Ca2In2SeS4 in P-3m1 (start: HSE06) was studied in G₀W₀@HSE06, where its least direct gap by G0W0 from HSE06 equals 1.84 eV and its excess of the least direct gap over the band gap by G0W0 from HSE06 equals 0.00 eV. Within DFT-r2SCAN, InZnBa₃(100) surface in Pmc2₁, orthorhombic is found to have a surface energy of 0.45 J/m². Within r2SCAN+rVV10, Ca4Al6O13 in I-43m is found to have a calculated band gap of 4.44 eV. Within DFT-r2SCAN, HgCu₂GeTeSe₃ in Cm, monoclinic is found to have an electron-phonon coupling λ with 0.1 holes per atom in r2SCAN of 0.27, a logarithmic mean energy of the phonons that couple with 0.1 holes per atom in r2SCAN of 9.2 meV, a superconducting temperature by anisotropic theory with 0.1 holes per atom in r2SCAN of 0.0 K and a superconducting temperature with 0.1 holes per atom in r2SCAN of 0.0 K. Within Boltzmann equation in r2SCAN+rVV10, InMg₂CuS₄ in Pmn2₁, orthorhombic (temperature: 300, grain: 20) is found to have a mean lattice thermal conductivity at 300 K by the Boltzmann equation in r2SCAN of 6.33 W/(m K), a lattice thermal conductivity in its worst direction at 300 K by the Boltzmann equation in r2SCAN of 5.42 W/(m K), a ratio of the best direction's lattice thermal conductivity to the worst's at 300 K by the Boltzmann equation in r2SCAN of 1.30, a mean width of the phonons, as a share of their frequency, at 300 K by the Boltzmann equation in r2SCAN of 2.07 %, a share of the lattice thermal conductivity that is tunnelling between modes at 300 K by the Boltzmann equation in r2SCAN of 2.81 % and a mean lattice thermal conductivity in r2SCAN with dispersion forces at 300 K in grains of 20 nm of 1.69 W/(m K). Within DD-r2SCANH with spin-orbit coupling, In₂TiO₅ (indium titanate) in Pnma, orthorhombic is found to have an excess of the least direct gap over the band gap by DD-r2SCANH of 0.03 eV. perrierite-type Ti₅Sr₄Si₄O₂₂ in C2/m, monoclinic was studied in DFT-r2SCAN, where its shear modulus equals 64 GPa and its Young's modulus equals 168 GPa. Mn₁₂Ge₅ in I4/m, tetragonal was studied in DFT-r2SCAN, where its shear modulus equals 44 GPa and its Young's modulus equals 110 GPa. Within DFT-r2SCAN, Sn₅CaSr₂(110) surface in Cmcm, orthorhombic is found to have a surface energy of 0.51 J/m². Within DFT-r2SCAN, the (11-20) surface of ScFe3Si2 in P6/mmm is found to have a surface energy of 2.21 J/m². Within DFT-r2SCAN, Pt₄Si in P4/nmm, tetragonal is found to have a width of the hyperbolic range of photon energy of 0.00 eV, a chroma C* of 5, a lightness L* of 80, a redness a* of 2, a yellowness b* of 5 and a least plasma energy over polarisations of 4.38 eV. InGaTe3 in Cc was studied in DFT-HSE06, where its net moment equals 0.00 μB per atom. Within DFT-HSE06, ordered CaTe₀.₂₅S₀.₇₅ in Pm3̄m, cubic is found to have a volume of 25.6 Å³ per atom. Within r2SCAN with independent particles and HSE06's gap, where absorption reaches 1 per μm, MnBaPF in P4/nmm, tetragonal (gap: HSE06, wavelength: 248, thickness: 500) is found to have a photon energy at which absorption reaches 1 per μm of 1.91 eV. Within DFT-r2SCAN, TaGa₂Sr₂SbO₁₀ in P2/c, monoclinic is found to have a net moment of 0.00 μB per atom. Mn₄Cu₃SrO₁₂ in Im3̄, cubic (temperature: 300) was studied in Boltzmann equation in the hybrid HSE06, where its mean width of the phonons, as a share of their frequency, at 300 K by the Boltzmann equation in HSE06 equals 0.93 %. Within DFT-r2SCAN, hcp nickel(202̄1) surface in P6₃/mmc, hexagonal is found to have a work function of 4.75 eV. As measured, Ni (Fm-3m) has a work function of 5.35 eV. The (100) surface of YSb3S6 in P21/m was studied in r2SCAN+rVV10 (remark: perhaps lowered by a distortion), where its surface energy equals 0.30 J/m². Within r2SCAN+rVV10, 1T-germanium ditelluride(0001) surface is found to have a work function of 5.10 eV. MoTiMgSe₄ in Cm, monoclinic was studied in DFT-r2SCAN (remark: the magnetic order is undecided), where its net moment equals 0.04 μB per atom. Within HSE06, intrinsic part, bands filled at 300 K, MoP in P-6m2 is found to have a spin Hall conductivity in HSE06 of 280 ħ/e S/cm and a spin Hall conductivity in HSE06 with the spin along its own flow of 93 ħ/e S/cm. Within DFT-r2SCAN, TbBS₃ in Pna2₁, orthorhombic is found to have a density of 4.58 g/cm³ and an energy above competing phases of 15 meV/atom. Within a learned potential, harmonic, on a structure that the potential relaxed and DFT didn't, palmierite-type strontium orthovanadate is found to have a lowest optical phonon at Γ (negative if imaginary) by a learned potential of -74 cm⁻¹, a highest phonon at Γ without the LO shift by a learned potential of 901 cm⁻¹, a lowest phonon among the waves that double the cell (negative if imaginary) by a learned potential of -73 cm⁻¹, a most imaginary phonon (negative, or 0 if there is none) by a learned potential of -74 cm⁻¹ and a top of the phonon spectrum by a learned potential of 986 cm⁻¹. AlNbTiC in P3̄m1, trigonal was studied in DFT-r2SCAN, where its density equals 5.25 g/cm³, its energy above competing phases equals 21 meV/atom, its cohesive energy equals 6.28 eV/atom and its states at Fermi level equals 0.26 per eV per atom. Within r2SCAN, with independent particles, Tl₅CdY₆ in Cmmm, orthorhombic is found to have a film's extinction coefficient k at 365 nm of 2.55 and a film's refractive index n at 365 nm of 1.61. Within DFT-HSE06, GaCuSeS in I2₁2₁2₁, orthorhombic is found to have a calculated least direct gap of 1.80 eV. As measured, GaCuSeS (I-42d) has an optical gap of 1.92 eV (absorption). Within DFT-r2SCAN, Cd₃PCl₃ in Pm, monoclinic is found to have a shear modulus of 6 GPa and a Young's modulus of 17 GPa. Au₃Sr₂As in Fmmm, orthorhombic was studied in r2SCAN+rVV10, where its volume equals 24.6 Å³ per atom. Within vdW-DF-cx, SiS (silicon(II) sulfide) in Pnma, orthorhombic is found to have a volume of 18.4 Å³ per atom. RuYCaSrO₆ in Pc, monoclinic was studied in DFT-r2SCAN, where its volume equals 13.2 Å³ per atom. Within DFT-r2SCAN, Ag2Au3Zn3 in P4mm is found to have a density of 12.97 g/cm³, an energy above competing phases of 30 meV/atom, a cohesive energy of 2.71 eV/atom and a states at Fermi level of 0.25 per eV per atom. Ge₃As₂P in C2/m, monoclinic was studied in r2SCAN+rVV10, where its lattice thermal conductivity in its best direction at 300 K by the Boltzmann equation in r2SCAN equals 33.63 W/(m K).